DFT (r2SCAN) predicts that a (11-20)-oriented AsGaInSb surface (R3m, #160) (6.5 Å film) has a surface energy of 0.44 J/m2. PET-OMat-S (machine-learned potential) gives a (110)-oriented CrRu2Zr surface (P4/mmm, #123) (4.5 Å film) a surface energy of 1.82 J/m2.